m-ZrO₂(010) surface, 7.9 Å thick film by HSE06@PBE -> electron affinity (EA) 1.3 eV [measured: ZrO2 (phase not stated): electron affinity 2.4 eV]
ordered Mg₀.₅Zn₀.₅O(010) surface (space group Pmc2₁), 16.8 Å thick film by DFT (LDA) -> electron affinity (EA) 3.7 eV
YSc2InAlN5 (space group Imm2), (010) surface, 4.6 Å film by DFT (r2SCAN) -> electron affinity (EA) 2.3 eV
MgFeF4 (space group Cmmm), (100) surface, 6.7 Å film by DFT (r2SCAN) -> electron affinity (EA) 4.4 eV
NbVO₅(010) surface (space group Cm), 9.3 Å thick film by DFT (r2SCAN) -> electron affinity (EA) 5.0 eV
MgZn2O3 (space group P3m1), (11-20) surface, 9.6 Å film by DFT (LDA) -> electron affinity (EA) 4.2 eV
ordered Sn₀.₅Ge₀.₅SSe (space group Pm), nanosheet, 1L by DFT (LDA) (remark: doubtful) -> electron affinity (EA) 5.7 eV
Ge₃N₄, slab model of the (0001) surface, about 8 Å thick, with antimony in place of the outermost nitrogen by DFT (PBE) -> electron affinity (EA) 4.4 eV